Computed values

AsCa2MgN (space group P4/mmm) by PBEsol => E_form -1.06 eV per atom
Cd4AsPAt2 (space group I-4) by PET-MAD-S 1.6+D3(BJ) (machine-learned potential) => E_form -0.36 eV per atom